Calculated properties

When In$_6$AsPS$_4$ (space group C2/m) is calculated with SOGGA11, the formation energy is -0.4 eV/atom.